Relaxed structures from a DFT study of the reaction Se-Se + CH3OH → Se-OCH3 + H-Se of one molecule with one Se-Se bond in amorphous GeSe2

They can include metastable forms, forms that only their symmetry keeps from distorting, and reference structures, such as a clean host or a free molecule. Many lattices were held, and may come from another functional. Learned potentials proposed many of the starting structures, and made any amorphous part.

A cell of the film after the reaction (1 C, 34 Ge, 4 H, 1 O and 68 Se atoms), relaxed in r2SCAN+rVV10:
108
Lattice="14.85 -0.4396 0.6758 -0.4417 14.331 0.0771 0.707 0.0677 14.2996" pbc="T T T"
Ge 2.849 13.548 0.224
Se 12.461 0.463 0.935
Se 13.393 6.276 0.859
Se 0.272 10.01 0.925
Se 2.982 4.144 1.041
Se 6.747 3.319 1.128
Ge 12.983 8.538 1.413
Ge 4.468 2.232 1.559
Se 10.215 3.621 1.62
Se 8.58 9.729 2.163
Ge 12.268 4.723 2.31
Se 14.247 3.457 2.524
Se 3.086 13.174 2.486
Se 6.377 6.957 2.694
Ge 8.841 7.293 2.853
Se 3.173 8.715 2.943
Ge 13.145 1.428 3.021
Ge 5.263 11.939 2.962
Ge 6.357 4.658 3.067
Ge 0.853 9.196 3.06
Se 9.409 13.378 3.069
Se 11.776 9.068 3.379
O 11.145 13.02 3.566
Se 6.628 -0.161 3.674
H 10.457 1.144 3.728
Se 1.647 1.969 3.79
Se 4.14 4.303 3.932
Se 14.826 -0.034 3.951
Se 8.023 3.802 4.526
Se 11.399 5.309 4.467
Se 14.792 6.711 4.511
Se 11.45 1.841 4.609
Se 0.47 10.844 4.733
Ge 12.542 7.329 4.777
H 10.713 11.398 4.824
C 11.294 12.329 4.807
H 12.358 12.085 4.894
Ge 8.053 13.497 5.018
Se 3.259 8.115 5.213
Se 4.025 11.99 5.425
Se 8.264 7.685 5.565
H 10.998 12.967 5.651
Se 7.92 11.245 5.761
Ge 2.424 10.237 5.936
Ge 1.234 2.318 6.144
Ge 4.545 3.783 6.203
Ge 7.846 5.398 6.239
Se 9.322 0.554 6.717
Se 5.351 1.703 6.799
Se 12.094 8.244 6.933
Ge 5.888 11.382 6.896
Se 1.854 0.166 6.958
Se 13.799 2.512 7.064
Se 2.351 4.186 7.086
Ge 9.893 7.493 7.343
Se 5.777 5.487 7.372
Se 5.489 9.141 7.477
Se 9.667 5.156 7.746
Se 2.04 10.913 8.164
Se 0.404 7.353 8.277
Se 5.593 13.163 8.406
Se 12.68 13.255 8.363
Ge 8.076 -0.009 8.693
Ge 13.302 1.19 8.957
Ge 5.266 2.711 9.106
Se 9.227 8.813 9.219
Ge 0.35 9.561 9.208
Ge 1.629 0.46 9.281
Se 3.975 6.998 9.743
Se 11.245 1.987 9.796
Ge 5.73 8.625 9.794
Se 7.438 1.868 9.95
Se 12.937 9.961 9.869
Se 3.832 0.546 10.241
Se 0.547 6.065 10.234
Se 7.694 7.309 10.165
Se 8.826 12.937 10.324
Ge 13.24 12.251 10.408
Se 0.615 12.829 10.534
Se 14.95 1.69 10.623
Se 5.641 10.763 10.728
Ge 2.232 7.451 11.244
Ge 10.745 0.147 11.263
Se 11.997 7.141 11.356
Se 1.137 9.52 11.441
Se 2.461 3.655 11.728
Se 9.172 4.344 12.02
Se 5.951 4.654 12.011
Se 12.037 13.142 12.24
Ge 3.295 1.559 12.378
Se 9.401 9.976 12.481
Ge 11.156 5.348 12.689
Se 12.931 3.734 12.847
Ge 3.934 4.912 13.147
Ge 11.168 8.53 13.103
Ge 5.473 10.747 13.102
Se 3.335 11.758 13.099
Se 9.9 0.984 13.343
Se 5.426 1.089 13.452
Se 2.86 7.031 13.462
Ge 7.65 5.461 13.637
Se 1.94 0.404 13.928
Se 6.053 8.694 14.144
Se 12.764 10.012 14.052
Se 7.074 12.152 14.197
Ge 11.771 2.204 14.264
Ge 8.093 9.958 14.484
Se 10.58 6.769 14.577

A cell of the film with the gas or its products, at a minimum along the reaction's path (1 C, 34 Ge, 4 H, 1 O and 68 Se atoms), relaxed in r2SCAN+rVV10:
108
Lattice="14.85 -0.4396 0.6758 -0.4417 14.331 0.0771 0.707 0.0677 14.2996" pbc="T T T"
Se 12.515 0.376 0.717
Se 2.939 4.171 0.918
Se 13.418 6.193 0.867
Se 6.704 3.39 0.989
Se 0.294 9.922 0.97
Ge 4.44 2.275 1.446
Ge 13.007 8.453 1.455
Se 10.224 3.497 1.586
Se 8.555 9.816 2.135
Ge 12.254 4.609 2.261
Se 2.966 13.13 2.379
Se 14.217 3.33 2.568
Se 6.386 7.019 2.608
Ge 13.205 1.217 2.847
Ge 8.854 7.364 2.782
Ge 6.315 4.715 2.94
Ge 5.221 12.102 2.948
H 11.378 12.662 2.926
Se 3.188 8.637 2.964
Se 9.811 0.165 3.119
Ge 0.863 9.074 3.098
Se 11.807 8.918 3.44
O 12.183 12.401 3.407
Se 1.663 1.903 3.616
Se 6.239 0.07 3.739
Se 14.924 -0.193 3.773
Se 4.09 4.352 3.785
Se -0.022 6.995 3.838
Se 11.416 1.335 4.416
Se 7.931 3.806 4.419
Se 11.348 5.157 4.406
Ge 12.563 7.128 4.781
Se 0.471 10.691 4.799
H 11.012 11.372 4.807
C 11.811 12.122 4.761
Ge 7.826 14.003 4.942
Se 3.327 8.044 5.233
H 12.698 11.722 5.258
Se 3.969 12.006 5.349
H 11.486 13.031 5.283
Se 8.335 7.663 5.514
Se 7.955 11.678 5.516
Ge 1.143 2.312 5.929
Ge 2.489 10.166 5.938
Ge 4.425 3.865 6.079
Ge 7.751 5.398 6.138
Se 9.046 0.982 6.706
Ge 5.952 11.569 6.736
Se 1.79 0.187 6.808
Se 5.222 1.811 6.762
Se 13.67 2.453 6.79
Se 2.178 4.24 6.851
Se 12.148 7.955 6.973
Se 5.654 5.595 7.215
Ge 9.898 7.344 7.328
Se 5.808 9.301 7.325
Se 9.511 5.024 7.687
Se 0.374 7.37 8.231
Se 2.141 10.862 8.165
Se 12.602 13.269 8.233
Se 5.526 13.273 8.294
Ge 7.946 0.176 8.664
Ge 13.227 1.219 8.768
Ge 1.57 0.525 9.122
Ge 5.116 2.841 9.052
Se 9.308 8.684 9.21
Ge 0.358 9.589 9.152
Se 3.935 7.244 9.556
Se 11.225 2.068 9.693
Ge 5.765 8.78 9.658
Se 12.944 9.983 9.754
Se 7.258 1.975 9.99
Se 3.771 0.63 10.094
Se 7.615 7.321 10.085
Se 0.614 6.096 10.188
Se 8.768 13.053 10.165
Ge 13.202 12.283 10.277
Se 14.888 1.774 10.399
Se 0.57 12.908 10.401
Se 5.797 10.893 10.639
Ge 10.717 0.208 11.131
Ge 2.255 7.55 11.167
Se 12.088 7.148 11.384
Se 1.048 9.554 11.413
Se 2.407 3.681 11.646
Se 9.174 4.393 11.902
Se 5.916 4.705 11.877
Se 11.965 13.143 12.1
Ge 3.246 1.574 12.271
Se 9.45 9.938 12.442
Ge 11.165 5.338 12.633
Se 12.929 3.714 12.794
Ge 3.909 4.944 13.03
Ge 5.509 10.806 13.002
Se 3.341 11.758 12.983
Ge 11.197 8.498 13.129
Se 9.873 1.004 13.227
Se 5.38 1.098 13.347
Se 2.903 7.089 13.365
Ge 7.627 5.522 13.502
Se 1.901 0.38 13.797
Se 6.069 8.765 14.077
Se 12.759 9.969 14.139
Se 7.111 12.217 14.077
Ge 11.768 2.154 14.166
Ge 8.109 10.027 14.425
Ge 3.525 13.616 14.414
Se 10.584 6.705 14.562

A cell of the film with the gas or its products, at a minimum along the reaction's path (1 C, 34 Ge, 4 H, 1 O and 68 Se atoms), relaxed in r2SCAN+rVV10:
108
Lattice="14.85 -0.4396 0.6758 -0.4417 14.331 0.0771 0.707 0.0677 14.2996" pbc="T T T"
Se 12.623 0.339 0.696
Se 13.422 6.19 0.831
Se 2.951 4.103 0.92
Se 6.717 3.354 1.025
Se 0.304 9.915 0.971
Ge 13.017 8.446 1.44
Ge 4.463 2.217 1.464
Se 10.279 3.39 1.627
Se 8.589 9.78 2.085
Ge 12.265 4.61 2.235
Se 2.806 12.945 2.308
Se 8.465 14.036 2.41
Se 14.246 3.374 2.582
Se 6.376 7.01 2.591
H 9.804 13.45 2.619
Ge 8.839 7.342 2.747
Ge 13.309 1.237 2.816
Ge 5.131 12.148 2.925
Se 0.256 0.296 2.997
Ge 6.321 4.709 2.952
Se 3.187 8.582 3
Ge 0.863 9.045 3.096
Se 11.799 8.908 3.426
Se 1.774 1.959 3.665
Se 4.107 4.36 3.826
Se 5.885 0.083 3.9
O 11.05 13.548 4.185
Se 7.951 3.808 4.419
Se 11.325 5.169 4.363
Se 11.607 1.018 4.459
Se 14.814 6.514 4.459
Ge 7.64 13.876 4.621
Ge 12.572 7.123 4.777
Se 0.423 10.618 4.822
H 11.432 11.665 4.808
C 11.543 12.676 5.213
Se 3.242 7.931 5.257
Se 7.817 11.572 5.281
Se 3.884 11.916 5.337
H 12.599 12.872 5.427
Se 8.405 7.658 5.512
Ge 1.27 2.313 6.012
Ge 2.445 10.068 5.962
Ge 4.512 3.891 6.113
Ge 7.826 5.399 6.145
H 10.943 12.775 6.124
Se 9.123 0.809 6.342
Ge 5.92 11.515 6.654
Se 5.315 1.827 6.752
Se 1.918 0.178 6.854
Se 13.832 2.492 6.922
Se 2.298 4.234 6.952
Se 12.197 7.974 6.963
Se 5.753 5.593 7.263
Ge 9.953 7.343 7.335
Se 5.845 9.254 7.282
Se 9.598 5.016 7.679
Se 2.126 10.79 8.182
Se 5.628 13.241 8.218
Se 0.362 7.307 8.263
Se 12.775 13.28 8.313
Ge 8.101 0.118 8.42
Ge 13.381 1.227 8.86
Ge 5.297 2.825 9.045
Ge 1.695 0.483 9.176
Se 9.344 8.667 9.219
Ge 0.355 9.523 9.188
Se 3.957 7.228 9.558
Ge 5.79 8.765 9.618
Se 11.337 2.059 9.684
Se 7.5 1.938 9.779
Se 12.97 9.976 9.798
Se 8.926 13.027 9.98
Se 3.913 0.596 10.104
Se 7.638 7.299 10.059
Se 0.657 6.032 10.213
Ge 13.315 12.262 10.348
Se 0.693 12.856 10.448
Se 15.023 1.721 10.523
Se 5.901 10.878 10.589
Ge 10.79 0.18 11.073
Ge 2.287 7.505 11.187
Se 12.111 7.105 11.391
Se 1.04 9.482 11.45
Se 2.521 3.669 11.603
Se 9.205 4.348 11.931
Se 5.978 4.671 11.903
Se 12.006 13.115 12.119
Ge 3.349 1.562 12.25
Se 9.464 9.904 12.418
Ge 11.199 5.293 12.648
Se 12.971 3.679 12.825
Ge 5.536 10.797 12.942
Se 3.366 11.741 12.876
Ge 3.97 4.915 13.05
Ge 11.206 8.466 13.12
Se 9.933 0.948 13.183
Se 5.442 1.034 13.388
Se 2.947 7.053 13.384
Ge 7.671 5.49 13.528
Se 1.937 0.393 13.726
Se 6.074 8.76 14.043
Se 7.114 12.209 14.043
Se 12.77 9.949 14.117
Ge 11.826 2.077 14.172
Ge 8.112 10.019 14.397
Ge 3.507 13.558 14.369
Se 10.607 6.677 14.568

A cell of the film after the reaction (1 C, 34 Ge, 4 H, 1 O and 68 Se atoms), relaxed in r2SCAN+rVV10:
108
Lattice="14.85 -0.4396 0.6758 -0.4417 14.331 0.0771 0.707 0.0677 14.2996" pbc="T T T"
Se 12.619 0.405 0.65
Se 13.262 6.297 0.839
Se 2.88 4.148 0.957
Se 0.156 10.012 0.968
Se 6.639 3.395 1.063
Ge 4.385 2.256 1.494
Ge 12.864 8.544 1.475
Se 10.281 3.319 1.806
Se 8.485 9.803 2.111
H 7.893 13.1 2.095
Ge 12.226 4.682 2.287
Se 14.233 3.47 2.421
Se 2.739 13.059 2.373
Se 6.28 7.043 2.638
Se 9.017 13.832 2.745
Ge 13.253 1.354 2.768
Ge 8.741 7.372 2.814
Se 0.14 0.411 3.029
Ge 6.229 4.741 2.993
Se 3.069 8.69 2.979
Ge 5.002 12.099 2.976
Ge 0.745 9.154 3.088
Se 11.67 9.029 3.472
Se 1.651 2.06 3.722
Se 5.958 0.05 3.833
Se 4.009 4.406 3.857
H 11.766 12.898 3.993
Se 11.492 1.319 4.401
Se 11.297 5.233 4.422
Se 7.859 3.845 4.465
Se 14.699 6.629 4.463
Ge 7.654 13.819 4.704
Ge 12.462 7.239 4.805
Se 0.315 10.729 4.814
C 11.611 13.017 5.073
Se 3.13 8.025 5.232
H 10.593 12.694 5.325
O 12.289 0.032 5.427
Se 7.707 11.513 5.373
Se 3.784 11.984 5.384
Se 8.255 7.705 5.561
H 12.337 12.399 5.61
Ge 2.314 10.146 5.971
Ge 1.115 2.372 6.063
Ge 4.391 3.898 6.138
Ge 7.716 5.434 6.191
Se 9.059 0.784 6.417
Ge 5.798 11.516 6.72
Se 5.178 1.821 6.752
Se 1.738 0.219 6.881
Se 13.682 2.569 6.97
Se 2.189 4.27 7.002
Se 12.07 8.072 6.995
Se 5.639 5.589 7.306
Se 5.597 9.258 7.338
Ge 9.834 7.407 7.36
Se 9.507 5.077 7.71
Se 1.98 10.841 8.198
Se 0.24 7.345 8.292
Se 5.515 13.256 8.273
Se 12.565 13.308 8.313
Ge 7.982 0.137 8.479
Ge 13.216 1.251 8.869
Ge 5.148 2.83 9.047
Ge 1.536 0.512 9.204
Se 9.2 8.728 9.237
Ge 0.223 9.561 9.216
Se 3.838 7.201 9.618
Se 11.188 2.088 9.742
Ge 5.656 8.757 9.669
Se 7.357 1.98 9.796
Se 12.83 9.996 9.849
Se 3.764 0.611 10.123
Se 7.529 7.319 10.084
Se 8.765 13.063 10.084
Se 0.507 6.065 10.241
Ge 13.151 12.299 10.344
Se 0.528 12.881 10.462
Se 14.852 1.733 10.55
Se 5.738 10.875 10.636
Ge 10.658 0.213 11.146
Ge 2.15 7.519 11.219
Se 11.965 7.125 11.424
Se 0.941 9.52 11.47
Se 2.376 3.683 11.647
Se 5.85 4.686 11.924
Se 9.068 4.358 11.97
Se 11.879 13.134 12.153
Ge 3.23 1.582 12.273
Se 9.312 9.896 12.443
Ge 11.052 5.318 12.684
Se 12.83 3.729 12.891
Ge 5.406 10.802 12.993
Se 3.252 11.773 12.953
Ge 3.842 4.934 13.071
Ge 11.065 8.482 13.156
Se 9.826 0.97 13.278
Se 5.337 1.089 13.404
Se 2.805 7.063 13.417
Ge 7.535 5.518 13.555
Se 1.843 0.407 13.768
Se 5.94 8.767 14.097
Se 12.605 10.005 14.127
Se 7.006 12.213 14.069
Ge 11.737 2.089 14.23
Ge 7.988 10.015 14.434
Ge 3.428 13.609 14.417
Se 10.447 6.697 14.604

A cell of the film after the gas was taken out (34 Ge and 68 Se atoms), relaxed in r2SCAN+rVV10:
102
Lattice="14.85 -0.4396 0.6758 -0.4417 14.331 0.0771 0.707 0.0677 14.2996" pbc="T T T"
Se 12.592 0.393 0.684
Se 2.915 4.127 0.881
Se 13.388 6.209 0.936
Se 6.703 3.426 0.971
Se 0.257 9.923 1.001
Ge 4.459 2.267 1.402
Ge 12.96 8.468 1.52
Se 10.247 3.417 1.676
Se 8.527 9.829 2.152
Ge 12.234 4.611 2.321
Se 3.002 13.132 2.352
Se 6.361 7.034 2.617
Se 14.208 3.356 2.659
Ge 13.252 1.208 2.832
Ge 8.822 7.382 2.804
Ge 6.294 4.727 2.931
Ge 5.257 12.093 2.905
Se 0.193 0.271 3.02
Se 3.158 8.632 2.975
Se 9.916 -0.054 3.087
Ge 0.839 9.085 3.132
Se 11.777 8.965 3.518
Se 1.741 1.935 3.594
Se 6.289 0.057 3.68
Se 4.062 4.366 3.766
Se 7.902 3.813 4.417
Se 11.307 5.184 4.443
Se 11.57 0.929 4.49
Se 14.797 6.575 4.565
Ge 12.533 7.149 4.837
Se 0.464 10.719 4.818
Ge 7.872 13.967 4.88
Se 3.315 8.061 5.248
Se 3.985 12.013 5.33
Se 8.314 7.666 5.542
Se 7.972 11.661 5.524
Ge 1.153 2.302 5.908
Ge 2.491 10.194 5.941
Ge 4.407 3.87 6.056
Ge 7.725 5.398 6.145
Se 9.055 1.005 6.631
Se 5.215 1.814 6.717
Se 13.668 2.417 6.719
Ge 5.961 11.577 6.725
Se 1.793 0.174 6.782
Se 2.163 4.232 6.845
Se 12.122 7.938 7.037
Se 5.621 5.598 7.205
Se 5.787 9.315 7.34
Ge 9.867 7.334 7.362
Se 9.469 5.014 7.709
Se 0.389 7.388 8.229
Se 2.148 10.883 8.172
Se 12.587 13.257 8.202
Se 5.551 13.289 8.278
Ge 7.974 0.204 8.602
Ge 13.227 1.21 8.72
Ge 5.12 2.843 9.012
Ge 1.574 0.527 9.094
Se 9.292 8.671 9.245
Ge 0.363 9.607 9.153
Se 3.928 7.272 9.582
Se 11.249 2.095 9.672
Ge 5.754 8.812 9.673
Se 12.945 9.987 9.772
Se 7.282 2.007 9.923
Se 3.782 0.623 10.059
Se 7.578 7.322 10.102
Se 8.783 13.095 10.134
Se 0.604 6.111 10.187
Se 14.889 1.783 10.344
Ge 13.195 12.296 10.257
Se 0.561 12.927 10.388
Se 5.856 10.924 10.652
Ge 10.727 0.242 11.116
Ge 2.236 7.562 11.183
Se 12.089 7.154 11.437
Se 1.038 9.57 11.42
Se 2.42 3.68 11.592
Se 9.168 4.403 11.904
Se 5.908 4.711 11.863
Se 11.959 13.155 12.082
Ge 3.269 1.579 12.231
Se 9.423 9.909 12.465
Ge 11.153 5.336 12.661
Se 12.925 3.728 12.836
Ge 3.896 4.941 13.007
Ge 5.501 10.823 13.003
Se 3.33 11.762 12.971
Se 9.893 1.014 13.23
Ge 11.168 8.482 13.18
Se 5.404 1.1 13.309
Se 2.87 7.071 13.379
Ge 7.612 5.553 13.483
Se 1.928 0.406 13.776
Se 6.033 8.781 14.089
Se 7.1 12.227 14.097
Ge 11.786 2.144 14.195
Se 12.719 9.964 14.186
Ge 8.084 10.024 14.444
Ge 3.54 13.626 14.39
Se 10.559 6.678 14.605

A cell of the film with the gas or its products, at a minimum along the reaction's path (1 C, 34 Ge, 4 H, 1 O and 68 Se atoms), relaxed in r2SCAN+rVV10:
108
Lattice="14.2692 0.4928 0.2556 0.4714 14.204 0.0246 0.2429 0.0458 15.202" pbc="T T T"
Ge 5.071 4.409 0.295
Se 6.612 6.174 0.266
Se 10.523 5.391 0.376
Se 2.893 5.28 0.462
Se 5.399 10.17 0.818
Ge 3.155 9.062 0.864
Se 1.625 11.246 0.922
Se 9.233 11.545 0.953
Ge 3.38 13.114 0.965
Se 1.419 0.775 1.47
Se 12.08 9.234 1.677
Ge 10.482 13.441 1.694
Ge 7.874 2.56 1.814
Se 5.482 3.008 2.291
Se 8.74 7.987 2.257
Ge 10.003 9.963 2.527
Se 0.434 6.441 2.614
Se 8.155 0.417 2.735
Se 12.528 13.187 2.932
Ge 4.871 10.696 3.01
Se 8.719 4.388 3.085
Se 4.226 12.974 3.218
Se 3.157 9.12 3.397
Se 5.227 6.851 3.513
Ge 12.976 8.34 3.675
Ge 6.451 4.763 3.869
Ge 7.155 8.21 3.991
Se 3.029 4.553 4.317
Se 6.706 10.462 4.519
Se 11.073 1.347 4.725
Ge 0.87 5.362 4.697
Se 9.937 10.88 4.71
Ge 12.155 11.635 4.727
Se 13.966 10.142 4.837
Se 11.294 7.326 5.019
Se 0.982 13.707 5.201
Se 13.481 4.253 5.486
Se 6.196 3.545 5.908
Se 8.081 7.201 5.966
Se 9.985 3 6.056
Ge 13.088 14.629 6.355
Ge 3.891 3.95 6.482
Se 0.568 6.836 6.534
Se 4.311 12.079 6.495
Ge 12.72 6.232 6.586
Se 4.384 8.214 6.563
Se 2.409 2.146 6.77
Se 12.191 12.493 6.936
Ge 2.058 12.575 7.021
Ge 6.589 8.253 7.46
Se 1.357 10.37 7.553
Se 5.547 0.882 7.676
Ge 3.731 10.136 7.766
Se 7.197 10.511 7.982
Ge 10.146 1.88 8.123
Se 12.526 1.612 8.349
Se 9.497 13.997 8.309
Se 4 5.302 8.433
Ge 3.374 1.075 8.636
Se 11.448 6.014 8.575
Ge 12.601 9.966 8.787
Se 0.435 3.873 9.019
Se 2.17 13.661 9.148
Ge 7.106 0.586 9.441
Se 9.233 3.532 9.566
Se 6.765 7.357 9.651
Se 10.304 9.836 9.698
Ge 2.574 4.216 10.022
Ge 6.422 9.69 10.091
Se 4.098 10.218 10.106
Ge 13.163 5.856 10.275
Se 13.226 11.858 10.316
Se 13.99 8.12 10.519
Se 6.287 13.156 10.557
H 11.32 0.858 10.737
Se 3.476 2.139 10.739
H 13.634 1.256 10.858
Se 7.737 2.318 10.936
Ge 11.186 11.27 11.287
O 13.07 1.781 11.449
C 11.849 1.087 11.671
Se 2.725 5.64 11.911
Se 12.213 4.641 12.048
Se 9.904 13.106 12.12
Se 8.731 5.77 12.246
Se 7.442 10.023 12.216
H 12.496 14.348 12.231
H 11.215 1.734 12.284
Ge 7.663 12.405 12.355
Se 1.555 9.507 12.47
Se 10.008 7.742 12.755
Ge 13.708 8.991 12.781
Se 0.941 13.461 12.992
Se 4.233 11.338 13.142
Se 0.758 2.953 13.415
Se 11.747 10.157 13.383
Ge 11.74 6.344 13.619
Se 5.011 2.917 13.733
Ge 2.85 4.001 13.673
Ge 1.973 11.464 13.75
Ge 4.609 13.694 13.762
Se 13.816 7.238 14.344
Se 7.027 13.397 14.366
Ge 8.685 5.031 14.493
Ge 0.432 0.932 14.684
Se 8.367 2.664 14.656
Se 11.596 14.319 14.853
Se 12.386 2.003 15.413

A cell of the film with the gas or its products, at a minimum along the reaction's path (1 C, 34 Ge, 4 H, 1 O and 68 Se atoms), relaxed in r2SCAN+rVV10:
108
Lattice="14.2692 0.4928 0.2556 0.4714 14.204 0.0246 0.2429 0.0458 15.202" pbc="T T T"
Ge 5.156 4.444 0.291
Se 6.742 6.172 0.256
Se 12.15 1.955 0.381
Se 10.677 5.41 0.435
Se 3.012 5.403 0.475
Ge 3.137 9.096 0.725
Se 5.39 10.195 0.691
Se 1.638 11.3 0.857
Se 9.245 11.538 0.91
Ge 3.433 13.13 0.995
Se 1.458 0.755 1.606
Se 12.11 9.283 1.645
Ge 10.487 13.417 1.699
Ge 7.927 2.555 1.816
Se 8.783 7.944 2.156
Se 5.529 2.985 2.255
Ge 10.002 9.939 2.472
Se 0.448 6.409 2.568
Se 8.172 0.401 2.724
Ge 4.896 10.621 2.916
Se 12.514 13.18 2.971
Se 8.753 4.331 3.168
Se 4.284 12.893 3.243
Se 3.164 9.06 3.261
Se 5.261 6.756 3.44
Ge 13.024 8.353 3.624
Ge 6.466 4.694 3.894
Ge 7.193 8.11 3.892
Se 3.028 4.494 4.319
Se 6.719 10.346 4.441
Ge 0.874 5.339 4.665
Se 9.905 10.833 4.657
Ge 12.127 11.568 4.71
Se 11.191 1.327 4.805
Se 14.009 10.161 4.783
Se 11.326 7.374 4.964
Se 1.067 13.426 5.162
Se 13.437 4.288 5.498
Se 8.142 7.044 5.832
Se 6.146 3.458 5.915
Se 10.297 3.075 6.183
Ge 13.209 14.449 6.351
Ge 3.833 3.862 6.497
Se 0.623 6.86 6.47
Se 4.481 8.042 6.519
Ge 12.748 6.318 6.559
Se 4.439 11.916 6.569
Se 2.324 2.078 6.792
Se 12.063 12.426 6.912
Ge 2.167 12.394 7.033
Ge 6.697 8.075 7.391
Se 1.466 10.187 7.569
Se 5.486 0.864 7.686
Ge 3.832 9.939 7.764
Se 7.309 10.326 7.919
Ge 10.466 1.934 8.237
Se 12.781 1.346 8.368
Se 3.993 5.178 8.473
Se 9.566 14.179 8.498
Se 11.464 6.338 8.555
Ge 3.308 1.002 8.653
Ge 12.673 10.122 8.758
Se 0.345 3.942 9.002
Se 2.19 13.508 9.139
Ge 7.045 0.652 9.473
Se 6.973 7.161 9.568
Se 10.382 9.9 9.714
Se 10.409 3.565 9.947
Ge 2.489 4.168 10.039
Ge 6.579 9.486 10.041
Se 4.236 9.899 10.089
Ge 13.2 6.056 10.247
Se 13.247 12.015 10.311
Se 6.41 12.931 10.333
Se 14.114 8.255 10.511
Se 3.249 2.042 10.782
H 11.459 0.706 10.93
Se 7.009 2.492 10.905
Ge 11.241 11.354 11.291
H 8.388 2.16 11.351
H 12.39 2.167 11.395
O 10.301 2.398 11.36
C 11.472 1.595 11.574
Se 2.682 5.619 11.909
Se 12.472 4.866 12.135
Se 7.481 9.928 12.202
Se 9.895 13.1 12.208
Se 8.94 5.793 12.276
Ge 7.655 12.332 12.254
Se 1.592 9.694 12.371
H 11.435 1.291 12.622
Se 10.127 7.817 12.829
Ge 13.791 9.113 12.772
Se 4.191 11.586 12.999
Se 0.868 13.631 13.045
Se 11.83 10.263 13.393
Se 0.746 3.048 13.662
Ge 2.878 4.063 13.739
Ge 11.89 6.498 13.745
Ge 1.965 11.622 13.693
Se 5.014 2.951 13.753
Ge 4.62 13.847 13.801
Se 7.039 13.426 14.233
Se 13.967 7.436 14.417
Ge 8.846 5.044 14.516
Se 8.498 2.683 14.67
Ge 0.45 0.975 14.846
Se 11.673 14.307 14.9

A cell of the film after the reaction (1 C, 34 Ge, 4 H, 1 O and 68 Se atoms), relaxed in r2SCAN+rVV10:
108
Lattice="14.2692 0.4928 0.2556 0.4714 14.204 0.0246 0.2429 0.0458 15.202" pbc="T T T"
Ge 5.023 4.45 0.285
Se 6.557 6.221 0.365
Se 12.1 1.943 0.453
Se 2.846 5.331 0.464
Se 10.509 5.494 0.548
Se 5.32 10.168 0.832
Ge 3.061 9.081 0.855
Se 1.571 11.294 0.937
Se 9.113 11.523 0.936
Ge 3.358 13.136 1.021
Se 1.424 0.805 1.584
Se 11.914 9.218 1.728
Ge 10.363 13.428 1.671
Ge 7.781 2.573 1.83
Se 5.378 2.996 2.251
Se 8.597 7.938 2.318
Ge 9.829 9.939 2.542
Se 7.993 0.385 2.648
Se 14.501 6.858 2.918
Ge 4.78 10.654 3.029
Se 12.344 13.266 3.023
Se 8.596 4.31 3.245
Se 4.187 12.943 3.272
Se 3.05 9.091 3.39
Se 5.091 6.782 3.581
Ge 12.825 8.324 3.73
Ge 6.299 4.686 3.925
Ge 7.022 8.134 4.062
Se 2.835 4.502 4.342
Se 6.576 10.389 4.579
Se 9.761 10.874 4.704
Ge 11.99 11.591 4.716
Ge 0.677 5.316 4.761
Se 13.87 10.173 4.759
Se 10.79 1.366 4.989
Se 11.16 7.416 5.171
Se 0.777 13.535 5.182
Se 13.251 4.267 5.617
Se 5.962 3.351 5.885
Se 7.944 7.124 6.045
Se 4.111 11.954 6.426
Ge 12.915 14.486 6.415
Se 10.001 3.061 6.472
Ge 3.672 3.837 6.49
Se 0.465 6.833 6.574
Ge 12.586 6.286 6.723
Se 4.285 8.139 6.665
Se 2.122 2.101 6.823
Se 11.959 12.37 6.947
Ge 1.878 12.447 7.013
Ge 6.492 8.24 7.538
Se 5.249 0.664 7.555
Se 1.229 10.236 7.603
Ge 3.608 10.077 7.819
Se 7.12 10.509 7.989
Se 9.303 13.96 8.232
Ge 10.212 1.725 8.437
Se 3.864 5.18 8.443
Se 12.561 1.324 8.459
Ge 3.137 0.977 8.633
Se 11.32 6.126 8.72
H 6.922 3.419 8.832
Ge 12.488 9.981 8.845
Se 1.981 13.536 9.139
Ge 6.896 0.618 9.25
Se 14.487 4.383 9.392
Se 6.69 7.409 9.751
Se 10.213 9.882 9.83
Ge 2.401 4.156 10.042
Ge 6.362 9.764 10.131
Se 4.036 10.28 10.144
Se 7.147 2.835 10.173
Se 13.155 11.91 10.31
Ge 13.04 5.963 10.408
Se 10.014 2.822 10.526
Se 13.918 8.208 10.604
Se 6.189 13.292 10.622
Se 3.245 2.043 10.745
O 11.883 2.679 10.702
H 11.985 0.683 11.339
Ge 11.134 11.378 11.334
C 12.325 1.687 11.626
H 13.42 1.72 11.592
Se 2.598 5.623 11.897
Se 9.874 13.273 12.091
Se 7.395 10.161 12.243
Se 12.177 4.89 12.315
Se 8.756 5.975 12.385
Se 1.507 9.654 12.429
Ge 7.635 12.549 12.366
H 11.985 1.914 12.646
Ge 13.666 9.148 12.845
Se 9.987 7.961 12.98
Se 0.854 13.552 13.092
Se 4.197 11.458 13.157
Se 11.739 10.365 13.477
Se 0.659 3.012 13.596
Se 4.958 2.984 13.7
Ge 2.784 4.038 13.692
Ge 1.938 11.553 13.771
Ge 4.573 13.795 13.831
Ge 11.736 6.596 13.868
Se 6.996 13.493 14.403
Se 13.842 7.489 14.506
Ge 8.691 5.16 14.602
Se 8.376 2.788 14.692
Ge 0.387 0.964 14.837
Se 11.536 14.391 14.877
